compound; space group; case; method; remark; result; measured
Ba2SrWO6; C2/m; +2.25% biaxial strain in the (010) plane, other dimensions held; DFT (LDA); -; calculated Eg^dir 2.892 eV; -
MoSn2S2Se4; P3m1; at 1.5 GPa; hybrid DFT (HSE06); -; density of states N(E) averaged over approximately EF ± 0.2 eV 0.083 states/eV per atom; -
Mn₅FeCo₆; No. 65; -; DFT (r2SCAN); -; formation energy -0.16 eV/atom; -
NiLiAs; F-43m; -; DFT (r2SCAN); -; incompressibility 96 GPa; -
PdCu8; I4/mmm; -1.2% uniaxial strain along [001]; PET-OMAD-S (machine-learned potential); -; cell volume per atom 11.7 Å³ per atom; -
AuCuIn₂Pb₄; No. 156; -; PET-MAD-S 1.6 (machine-learned potential); without LO-TO splitting; ω_max(Γ) 171 cm-1; -
Y3Ru2Sn; P4/mmm; -; WC; -; calculated VBM–CBM gap 0.00 eV; -
SrO; Pm-3m; at 15 GPa; DFT (LDA); -; electron effective mass m* 0.44 mₑ; SrO (Fm-3m) at ambient pressure: electron mass = 0.77 m_e (polaron, Hall mobility)
Fe₁₄CoNi; No. 139; -; DFT (r2SCAN); -; "density of states N(E) averaged over approximately EF ± 0.4 eV 0.518 states/eV per atom; DOS spin polarization near EF -38.53 %; maximum local spin moment 2.711 μ_B"; -
RhSn₂; No. 62; -; MACE-MPA-0 (machine-learned potential); -; formation energy -0.31 eV/atom; -
K₃SiTe₃; No. 12; -; DFT (LDA); -; calculated VBM–CBM gap 1.64 eV; -
SrPbIn2Al2Te8; P422; -; DFT (r2SCAN); -; "stiffness matrix element C13 13.39 GPa; stiffness matrix element C33 65.60 GPa; stiffness matrix element C44 14.01 GPa; Poisson's ratio (Hill) 0.265; polycrystalline longitudinal sound velocity 2.890 km s⁻¹; speed of sound (shear waves, polycrystal) 1.633 km s⁻¹"; -
Li2Ba2AsBi; P-6m2; -; DFT (PBEsol); -; formation energy -0.92 eV/atom; -
CsZrI₃; No. 194; -; DFT (PBEsol); -; cell volume per atom 37.9 Å³ per atom; -
La₂Pd₂Sn; No. 127; -; HSE12; -; density of states N(E) averaged over approximately EF ± 0.2 eV 0.401 states/eV per atom; -
Cs₂BaZn₂Te₄; No. 12; -; DFT (PBEsol); -; average first-shell bond length around the Te site 2.710 angstrom; -
Hf₃S; No. 182; -; DFT (LDA); without LO-TO splitting; ω_max(Γ) 450 cm-1; -
TiRh; P4/mmm; +2% biaxial strain in the (001) plane; hybrid DFT (HSE06); -; "density of states N(E) averaged over approximately EF ± 0.2 eV 0.777 states/eV per atom; average Fermi velocity 5.586 10⁵ m/s"; -
LaFCl₂; No. 194; -; vdW-DF-C09; doubtful: it relaxed to a cell whose proportions differ from the given one's by over 8%; cell volume per atom 22.5 Å³ per atom; -
ZrRu₂N; No. 129; -; hybrid DFT (HSE06); doubtful; formation energy -0.76 eV/atom; -
YS₂; No. 12; -; r2SCAN+D3(BJ); -; formation energy -2.13 eV/atom; -
Mn₅B₂Ga; No. 140; -; SevenNet-0 (machine-learned potential); -; formation energy -0.26 eV/atom; -
MgSnSeTe; No. 186; same cell size and shape as CdSnSeTe; r2SCAN+rVV10; -; "nearest-neighbor distance averaged over all atoms 2.761 angstrom; average distance from the Mg site to its 3 nearest neighbors 2.546 angstrom"; -
Mn₆Te₅S; No. 146; -; DFT (PBEsol); -; cell volume per atom 20.3 Å³ per atom; -